With PBEsol on HSE06 geometries, we obtain for Cu on Ti's site in rutile TiO2 (P42/mnm) (charge +2, spin 5/2, about C1 symmetry, nucleus: Cu with 6 O at 1.95 to 1.97 Å, part of the defect and with the most spin) (remark: not checked against measurements; a lower, rearranged state exists; not a gapped ground state in this method) a nuclear quadrupole coupling constant e²qQ/h of ⁶³Cu of 8.90 MHz. Calculations on Cu on Zn's site next to a vacancy of Zn in wurtzite ZnO (P63mc) (charge -2, spin 1/2, about Cs symmetry, nucleus: Cu with 4 O at 1.82 to 2.08 Å, part of the defect and with the most spin) with r2SCAN on HSE06 geometries (remark: not checked against measurements) yield a nuclear quadrupole coupling constant e²qQ/h of ⁶³Cu of -77.5 MHz.